Calculated properties

compound & symmetry & theory & mean electron effective mass [electron masses] \\
\hline
Nb3Se5Cl7 & P21/m & r²SCAN+rVV10 & 14.00 \\
Mg2SbH & P21/m & r²SCAN & 0.35 \\
SrGaOsO$_{5}$ & #15 & r²SCAN & 1.70 \\
Rb$_{2}$Co$_{2}$PaO$_{6}$ & #8 & r²SCAN+U & 17.00 \\